potassium hexafluorophosphate (KPF6) (R-3, #148), oxygen at the fluorine position (O_F), 4.17% O substitution by r²SCAN → M_tot per cell 1 μB, maximum site-projected spin moment 0.747 μB
Ba2Ag2NiO2Se2 (I4/mmm, #139), arsenic at the selenium position (As_Se), 1-in-8 replacement by r²SCAN → density of states within about 0.4 eV of the Fermi energy 0.198 states/eV per atom, M_tot per cell 7.796 μB, maximum site-projected spin moment 1.551 μB
YSc4Ir5 (P4/mmm), Hf substituting for Sc (8-fold site), 1 in 16 by r2SCAN+SOC (remark: doubtful: it includes the strain energy of another functional's geometry) → ΔE_sub -0.02 eV
La6Ag2Zn (P-3m1) by r2SCAN+rVV10 → density of states within about 0.2 eV of the Fermi energy 1.069 states/eV per atom